Calculated properties

Calculations on an N dangling bond (backed by two Si) with added CH3 near the interface of nitrided SiO2 on Si(001) (2.0 angstroms inside the SiO<sub>2</sub> (amorphous) from interface 2) with HSE06 hybrid DFT (remark: one site in one model; shallow levels aren't counted; a lower structure may be missing) yield a stable charge across the gap of Si of 0.00 e.